Computed values

We ran HSE06 hybrid DFT on O-deficient site (V_O) with 2 H added, close to the monoclinic HfO2(001)/a-SiO2 interface (within monoclinic HfO2, 1.5 Å away from interface no. 1) (remark: one site in one model) and found that its spin-only total magnetic moment of the supercell, charge state 0 is 0.00 Bohr magnetons.

We ran HSE06 hybrid DFT on V_O with SH added, near the amorphous HfO2/amorphous In2O3 interface (depth in a-In2O3 = 0.6 Å, relative to interface 1) (remark: one site in one model; the passivant doesn't stay bonded at the defect) and found that its spin-only total magnetic moment of the supercell, charge state +3 is 0.00 Bohr magnetons.